Calculated properties

We ran TM on Zr3PtRh2Zn3 intermetallic (P-62m, No. 189) and found that its formation energy from the elements is -0.66 eV per atom.
When the iridium bismuth sulfide IrBiS (P2_13, No. 198) is calculated with r2SCAN, the formation energy from the elements is -0.35 eV per atom.